At the DFT-r2SCAN level, FePt12Cu3 in P4/mmm shows an average atomic basin volume of iron from Bader analysis of 9.3 Å^3, an average atomic basin volume of platinum from Bader analysis of 16.1 Å^3 and an average atomic basin volume of copper from Bader analysis of 9.9 Å^3.
At the DFT-r2SCAN level, YMoC2 in Pnma, no. 62 shows an average atomic basin volume of yttrium from Bader analysis of 12.8 Å^3, an average atomic basin volume of molybdenum from Bader analysis of 12.7 Å^3 and an average atomic basin volume of carbon from Bader analysis of 13.3 Å^3.